amorphous gallium zinc oxide with an atomic Ga:Zn ratio of 1:1, O atom (bonded to 2 Ga and 1 Zn; 3.18 Å from the defect) at interstitial H (charge -1; as a hydroxyl; nearest metals Zn at 2.6 Å, Ga at 2.6 Å, Zn at 2.7 Å, Zn at 2.8 Å and Ga at 2.9 Å) | DFT-r2SCAN (remark: not checked against measurements; a learned potential made the glass; metals trap two of the electrons; without the cell's charged background, about 0.2 eV higher per unit of positive charge; with the core hole its sign may differ) | O 1s binding energy shift in the initial-state approximation, relative to the O mean in the pristine film -0.31 eV | initial-state chemical shift of the O 1s XPS binding energy from the same atom's defect-free value -0.33 eV
fluorinated (-111) surface of monoclinic ZrO<sub>2</sub> with 18.0 F atoms per nm², reaction Zr* + 4 F* + 4 CH3SH(g) → Zr vacancy + Zr(SCH3)4(g) + 4 HF(g) at a top Zr atom (originally bonded to 6 F; already out on the surface, 6.4 Å from its lattice site), surface: rebuilt, cell area: 1.33 nm² | RPBE//r2SCAN+rVV10 (remark: r2SCAN+rVV10 missed its lab check on which materials etch; the surface has many rebuilt forms, and lower ones may exist; the surface is metastable, as it has a lower form) | net reaction energy per atom removed 4.91 eV
pristine (110) facet of rutile-phase SnO<sub>2</sub>, etch step CF4(g) → CF3 (on 1 O) + F (on 1 Sn) (CF4 breaking its C-F bond), simulation cell of 1.29 nm² | r2SCAN+rVV10 (remark: sensitive to the slab's thickness) | out-of-plane dipole change per cell with the reaction products still adsorbed (relative to the surface before reaction, positive outwards) -0.19 e Å
surfaceward diffusion of N at C49-TiSi<sub>2</sub>(021) (Si termination), axes a < c < b, 1.2 N atoms/nm², from its most stable site up to 2.37 Å deep to that on the surface | rev-vdW-DF2 + harmonic transition-state theory (remark: not checked against measurements; the real surface would probably be partly covered by its own adatoms) | log₁₀[k(200 °C)/s⁻¹] 3.6 | log₁₀[k(300 °C)/s⁻¹] 5.3 | log₁₀[k(400 °C)/s⁻¹] 6.4
diamond-cubic Ge (Fd-3m), C on Ge's site next to a vacancy of Ge, at the measured lattice, charge -2, spin 1, about Cs symmetry, nucleus: Ge with 4 Ge at 2.46 to 2.51 Å, 4.92 Å from the atom with the most spin, mean of 2 alike | PBEsol on HSE06 geometries (remark: the isotropic part lacks core polarization) | a<sub>iso</sub>(⁷³Ge) -3.46 MHz | anisotropic ⁷³Ge hyperfine coupling constant b (A∥ = a + 2b) -0.51 MHz
a single Ni adatom on Rh(111) under 3% of biaxial tension | RPBE (remark: not checked against measurements) | lowest hopping diffusion barrier 0.188 eV
amorphous indium gallium oxide with an atomic In:Ga ratio of 1:1, O atom (bonded to 2 In and 2 Ga; 2.65 Å from the defect) at interstitial H (charge +1; as a hydroxyl; nearest metals In at 2.5 Å, Ga at 2.5 Å, Ga at 2.7 Å, Ga at 3.1 Å and Ga at 3.1 Å) | LAK on r2SCAN geometries (remark: such values missed their lab check; a learned potential made the glass; includes a lasting rearrangement of the glass; the sign means little, as η is near 1) | ¹⁷O quadrupolar coupling constant C_Q -2.69 MHz
hydroxylated α-Al2O3(0001), with 15.3 bridging OH per nm², reaction O-H* + SiI4 → O-SiI3* + HI (first ligand exchange), 1.37 nm² cell | r2SCAN+rVV10 | vibrational zero-point contribution to the energy barrier from the adsorbed state -0.04 eV | ZPE(TS) − ZPE(separated reactants) -0.04 eV | ΔE<sub>ZPE</sub> for reactant adsorption before reaction 0.01 eV | ΔZPE (separated reactants → separated products) -0.17 eV
trigonal Al<sub>3</sub>Ni<sub>2</sub> (P-3m1, no. 164), chromium diffusion via vacancies, substitutional on the Al site, paired with V_Al | DFT-r2SCAN | Bader charge on Cr at the saddle point 0.60 e | μ(Cr) at the transition state 3.15 μ_B | V<sub>rel</sub> (saddle point) -1.0 Å3 | shortest Cr–Ni separation in the transition-state geometry 2.47 Å | shortest Cr–Al separation in the transition-state geometry 2.71 Å
Gd-doped orthorhombic Pbcn HfO<sub>2</sub> with 6.25% of cation sites doped and charge-compensating O vacancies on 1.56% of O sites, coherent with the (001) plane of the polar phase at -3% biaxial strain, in its own most stable orientation, one SQS supercell (Hf<sub>30</sub>Gd<sub>2</sub>O<sub>63</sub>) | HSE06 on r2SCAN+rVV10 geometries (remark: not checked against measurements; 4f levels left out) | ΔE<sub>HOMO</sub> relative to the polar Pca2_1 film, aligned at the anions -0.33 eV | conduction band edge relative to that of the polar Pca21 film, with levels aligned at the anions -0.38 eV
otherwise clean Ge(001)-(2×1) surface, reaction H* + H* → H2(g) (recombinative desorption) at facing atoms of two dimer rows (Ge-H and Sn-H), A = 2.56 nm² per surface cell | r2SCAN+rVV10 | R(H-H) in the transition-state geometry, new bond 1.21 Å | R(Ge-H) in the transition-state geometry, bond broken 1.77 Å | R(Sn-H) in the transition-state geometry, bond broken 2.00 Å | lower bound on ν<sub>imag</sub> at the transition state 1284 cm^-1
clean GaN(10-10), Cl atom (bonded to Ti, and to Ga of the surface; one of 4 alike) of intact adsorbed TiCl4, θ = 1.01 nm⁻² | r2SCAN+rVV10 (remark: partly dissociated, with a bond stretched by over 18%) | Cl–Ti bond length 2.55 Å | r(Cl_ads–Ga_surf) 2.38 Å | perpendicular height above the outermost heavy atom of the adsorbate-free substrate 2.0 Å
aqueous conversion of [Hg(C6H5N3)(H2O)5]²⁺ (distorted octahedral, singlet, ligand bound by 1 ring N, protonated at ring N) to [Hg(C6H5N3)(H2O)4]²⁺ (square pyramidal, singlet, ligand bound by 1 ring N, protonated at ring N), balanced by liquid water; ligand, in any protonation state: benzotriazole | LC-ωPBE-D3(BJ)/SMD//B3LYP-D4 with no outer waters (remark: not checked against measurements) | standard free energy change ΔG° at 25 °C -6.9 kJ mol⁻¹
hydroxylated bixbyite In<sub>2</sub>O<sub>3</sub>(111) surface with a bridging OH density of 3.4 nm⁻², reaction O-InMe2* + O3 → O-InMe(OOOMe)* (oxidant's insertion; following O-H* + InMe3 → O-InMe2* + CH4; the grafted In is bonded to one O and one OH of the surface), A = 1.78 nm² per surface cell | transition-state theory on ωB97M-V//r2SCAN+rVV10 (remark: not checked against measurements; a barrierless path may exist; one determinant describes ozone poorly; the saddle may be that of another motion; the surface has already gained unpaired spins) | log10 k<sub>ads</sub>→TS (k in s⁻¹) at 100 °C 10.7 | log10 k<sub>ads</sub>→TS (k in s⁻¹) at 200 °C 11.1 | log10 k<sub>ads</sub>→TS (k in s⁻¹) at 300 °C 11.4 | log10 k<sub>ads</sub>→TS (k in s⁻¹) at 400 °C 11.5
the reaction WO2Cl2* → WO2Cl* + Cl* on Si-terminated tetragonal WSi2(112) precovered with 12.9 O per nm², 1.24 nm² cell | harmonic transition-state theory on r2SCAN+rVV10//rev-vdW-DF2 (remark: the same calculation in rev-vdW-DF2 missed its lab check on clean surfaces' barriers; the surface itself rearranges; the layer rearranges into a higher form than its reference, and a lower one may exist; may include a further rebuilding of the surface) | log10 k<sub>b</sub> (s⁻¹ per site, unit coverages) at 300 °C -11.3
β-Si<sub>3</sub>N<sub>4</sub>(0001) with 6.0 NH<sub>2</sub>/nm² and 6.0 NH/nm², band of the N-H stretch of weakly hydrogen-bonded NH bonded to two Si (the higher in wavenumber of 2 such; one mode per cell) at the reacting site before the step N-HfCl3* + NH3 → N-HfCl2(NH2)* + HCl (earlier: HfCl4 binds at N-H and loses Cl as HCl), in-plane cell area of 1.5 nm² | DFT-PBEsol | mean length of the bonds involved in the stretch 1.026 Å
gaseous PMe2(NiPr2), name: (diisopropylamino)dimethylphosphine | G0W0@ωB97X-D3(BJ)//ωB97X-D3(BJ) | ionization energy of occupied level 1, counted from the highest, degenerate levels grouped 8.1 eV | ionization energy of occupied level 2, counted from the highest, degenerate levels grouped 8.4 eV | ionization energy of occupied level 3, counted from the highest, degenerate levels grouped 11.4 eV | ionization energy of occupied level 4, counted from the highest, degenerate levels grouped 11.6 eV | ionization energy of occupied level 5, counted from the highest, degenerate levels grouped 12.0 eV | ionization energy of occupied level 6, counted from the highest, degenerate levels grouped 12.8 eV
PbZrO3 (Pbam), Re on Pb's site, on the 4h site with 8 O neighbours at a mean 2.73 Å, with the pure elements as reservoirs | DFT-HSE06 (remark: an unsure finite-size correction; a hybrid suits this metal reservoir poorly; not checked against measurements) | defect formation energy ΔH<sub>D</sub>,q (q = +5, E<sub>F</sub> = E<sub>V</sub>) -6.98 eV
Al(CH<sub>3</sub>)<sub>2</sub>Cl(ads) → Al(CH<sub>3</sub>)<sub>2</sub>(ads) + Cl(ads) on Al-terminated RuAl(100) at an Cl precoverage of 5.6 nm⁻², in-plane cell area 1.07 nm² | rev-vdW-DF2 (remark: this method missed its lab check on clean surfaces' barriers; the search may have missed a lower arrangement of the layer; any barrier to entering the layer is left out; only an estimate, as no saddle converged) | saddle-point energy with respect to the gaseous reactant -0.66 eV
interstitial H near the SiO<sub>2</sub>/Si(110) interface, 0.3 Å deep in the Si from interface 1, bonds to 1 Si at charge +1 vs. 1 Si at charge -1 | DFT-HSE06 (remark: one site in one model) | net spin magnetic moment in charge state +1 0.00 μ_B | H–Si bond length, the shortest bond of the H atom, in charge state +1 1.479 Å | net atomic charge on the H atom from IAO population analysis, charge state +1 -0.08 e
atomic Y on a single SnS<sub>2</sub> sheet (1T polytype, isolated adatom) | transition-state theory on rev-vdW-DF2 (remark: the same calculation in r2SCAN+rVV10 missed its lab check on barriers; the prefactor is assumed, and may be tenfold off) | single-path hopping rate in the most favourable direction at 25 °C 2.2e-06 s⁻¹ | single-path hopping rate in the most favourable direction at 100 °C 0.014 s⁻¹ | single-path hopping rate in the most favourable direction at 250 °C 340 s⁻¹ | single-path hopping rate in the most favourable direction at 400 °C 95000 s⁻¹
tetragonal Ti<sub>2</sub>N (P4<sub>2</sub>/mnm, no. 136), diffusion of interstitial helium, direction of minimum diffusivity, lying in the (001) plane | r2SCAN+rVV10 + harmonic transition-state theory on rescaled r2SCAN geometries and vibrations (remark: not checked against measurements; in at least one functional the barrier is too small to resolve; rough, as the barrier is comparable to kT) | base-10 logarithm of the diffusivity D (m²/s) at 100 °C -14.6 | base-10 logarithm of the diffusivity D (m²/s) at 400 °C -11.3 | base-10 logarithm of the diffusivity D (m²/s) at 800 °C -9.8 | activation energy for diffusion from the Arrhenius slope at 400 °C 0.54 eV | base-10 logarithm of the Arrhenius prefactor for diffusion in m²/s at 400 °C -7.3
the aqueous reaction H3PO4 + SiF(OH)2(CH2SiH3) → SiH3(CH3) + SiF(OH)2(OP(O)(OH)2), undissociated molecules at 1 mol/L in pure water, no explicit solvent | ωB97M-V/C-PCM//B3LYP-D4 (remark: checked against only a few measurements) | Δ<sub>r</sub>G(25 °C) -82.3 kJ mol⁻¹
amorphous InGaZnO_x (In/Ga/Zn molar ratio 1/4/1), O atom (bonded to 2 In and 2 Ga at 1.85 to 2.20 Å), undefected host, quenched structure no. 6 | DFT-r2SCAN (remark: such values missed their lab check; a learned potential made the glass) | ¹⁷O quadrupolar coupling constant C_Q 3.70 MHz | asymmetry η<sub>Q</sub> of the quadrupole coupling tensor 0.44